Computed values

Ba3GeO (I4/mcm) / r2SCAN+rVV10 / percent change of axes for 1 percent of volume (a) 0.37 / percent change of axes for 1 percent of volume (c) 0.26
trigonal Co₂Mn (P-3m1, trigonal) / DFT (r2SCAN) / percent change of axes for 1 percent of volume (a) 0.32 / percent change of axes for 1 percent of volume (c) 0.35
tetragonal ZnCdGe₂As₄ (I-4, tetragonal) / DFT (r2SCAN) / percent change of axes for 1 percent of volume (a) 0.33 / percent change of axes for 1 percent of volume (c) 0.34
smirnite (Bi₂O₅Te) / r2SCAN+rVV10 / percent change of axes for 1 percent of volume (a) 0.42 / percent change of axes for 1 percent of volume (b) 0.32 / percent change of axes for 1 percent of volume (c) 0.26
orthorhombic Y₂Se₂S (Cmcm, orthorhombic) / DFT (r2SCAN) / percent change of axes for 1 percent of volume (a) 0.32 / percent change of axes for 1 percent of volume (b) 0.34 / percent change of axes for 1 percent of volume (c) 0.34
tetragonal Nb₅SrO₈ (P4/m, tetragonal) / DFT (r2SCAN) / percent change of axes for 1 percent of volume (a) 0.38 / percent change of axes for 1 percent of volume (c) 0.25
chalcopyrite CdSnP2 (I-42d) / r2SCAN+rVV10 / percent change of axes for 1 percent of volume (a) 0.33 / percent change of axes for 1 percent of volume (c) 0.33
L10 PdZn (P4/mmm) / DFT (r2SCAN) / percent change of axes for 1 percent of volume (a) 0.29 / percent change of axes for 1 percent of volume (c) 0.41
monoclinic Pt₂Ca₅ (C2/c, monoclinic) / DFT (r2SCAN) / percent change of axes for 1 percent of volume (a) 0.42 / percent change of axes for 1 percent of volume (b) 0.40 / percent change of axes for 1 percent of volume (c) 0.18
CoAl2Si2 (C2/m) / DFT (r2SCAN) / percent change of axes for 1 percent of volume (a) 0.28 / percent change of axes for 1 percent of volume (b) 0.36 / percent change of axes for 1 percent of volume (c) 0.34
tetragonal Rh₂ThSi₂ (I4/mmm, tetragonal) / DFT (r2SCAN) / percent change of axes for 1 percent of volume (a) 0.33 / percent change of axes for 1 percent of volume (c) 0.33
ZnAlCrO4 (Imma) / r2SCAN+U / percent change of axes for 1 percent of volume (a) 0.36 / percent change of axes for 1 percent of volume (b) 0.35 / percent change of axes for 1 percent of volume (c) 0.29
triclinic Li₂C₆H₄O₈S₂·2H₂O (P-1, triclinic) / r2SCAN+rVV10 / percent change of axes for 1 percent of volume (a) 0.41 / percent change of axes for 1 percent of volume (b) 0.27 / percent change of axes for 1 percent of volume (c) 0.24
orthorhombic gadolinium nickelate (Pnma, orthorhombic) / r2SCAN+U (remark: In frozen waves, with the same functional and other k-points, the mode nearest to the one at 321i cm⁻¹ lies at 257i, so that frequency is doubtful) / percent change of axes for 1 percent of volume (a) 0.48 / percent change of axes for 1 percent of volume (b) 0.26 / percent change of axes for 1 percent of volume (c) 0.26
orthorhombic Ga₈Rh₃Y₃ (Immm, orthorhombic) / DFT (r2SCAN) / percent change of axes for 1 percent of volume (a) 0.29 / percent change of axes for 1 percent of volume (b) 0.38 / percent change of axes for 1 percent of volume (c) 0.33
monoclinic NiCs₂P₂S₆ (P2₁/c, monoclinic) / r2SCAN+rVV10 / percent change of axes for 1 percent of volume (a) 0.16 / percent change of axes for 1 percent of volume (b) 0.37 / percent change of axes for 1 percent of volume (c) 0.33